the (100) GaPd2MgSr surface [I-4m2] (film thickness 6.3 Å) was studied in PBEsol, where its work function equals 3.67 eV.

the (110) CrW2TiN2 surface [P4mm] (film thickness 8.4 Å) was studied in r2SCAN+rVV10, where its work function equals 4.00 eV.

Within PBEsol, the (010) Pd2SrSb surface [Pnma] (film thickness 10.6 Å) is found to have a work function of 3.71 eV.

the (10-10) PtTe surface [P6_3/mmc] (film thickness 14.6 Å) was studied in PBEsol, where its work function equals 4.69 eV.